Calculated properties

compound, system, method, remark, "mean net atomic charge (Bader) before modification, surface Hf that gains 1 added Br neighbours [e]", "avg. Bader partial charge, surface Hf carrying 1 added Br, after modification [e]", starting mean length of the surviving Hf–O back bonds at surface Hf to which 1 added Br will be bonded [Å], "dbb(Hf–O), mean over intact back bonds, after modification, surface Hf bonded to 1 added Br [Å]"
restructured bare (001) surface of monoclinic HfO2 following uptake of 11.4 HBr per nm², 1.05 nm² surface cell, r²SCAN+rVV10, "a rebuilt layer, which a real surface needn't reach", 2.65, 2.72, 2.087, 2.131